According to B2GP-PLYP-D3(BJ)//ωB97X-D3(BJ), gaseous CoCp(vtms) (name: (cyclopentadienyl)(vinyltrimethylsilane)cobalt) (remark: the singlet is spin-contaminated, so the true gap is probably about twice this; spin-contaminated) has a singlet–triplet electronic energy gap (E$_{S}$ − E$_{T}$) of 0.35 eV. At the ωB97M-V//ωB97X-D3(BJ) level, gaseous V(SMe)4⁻ (triplet, anion of: tetrakis(methanethiolato)vanadium) (remark: the singlet is spin-contaminated, so the true gap is probably about twice this) shows a singlet–triplet electronic energy gap (E$_{S}$ − E$_{T}$) of 0.43 eV. At the B2GP-PLYP-D3(BJ)//ωB97X-D3(BJ) level, gaseous WCl5(NMe3)⁻ (triplet, anion of: pentachloro(trimethylamine)tungsten) (remark: the singlet is spin-contaminated, so the true gap is probably about twice this) shows a singlet–triplet electronic energy gap (E$_{S}$ − E$_{T}$) of 0.34 eV.